Calculated properties

Rb$_2$SBr$_4$ in I4/mmm; r2SCAN; C$_{33}$ 19.14 GPa; C$_{44}$ 6.75 GPa; Poisson's ratio (Voigt–Reuss–Hill average) 0.255; speed of sound (longitudinal, polycrystalline) 2.435 km s⁻¹; transverse wave speed c$_T$ in a polycrystalline solid 1.396 km s⁻¹; θ$_D$^el 137.6 K
BaIn$_3$ in Pm$\bar{3}$m; PET-MAD-S 1.6 (machine-learned potential); speed of sound (longitudinal, polycrystalline) 2.970 km s⁻¹; transverse wave speed c$_T$ in a polycrystalline solid 1.730 km s⁻¹; θ$_D$^el 181.7 K
La$_2$AgAuGa$_4$ in Amm2; PET-OMat-S (machine-learned potential); enthalpy of formation -0.60 eV per atom
Ba$_2$Pb$_2$As$_2$O in I4/mmm; r²SCAN+rVV10; average DOS within approximately ±0.2 eV of the Fermi level 0.109 states/eV per atom